Computed values

SCAN gives the (010) surface of Ga2Al3P2As3 in Cm (4.0 Å film) an electron affinity of 3.7 eV.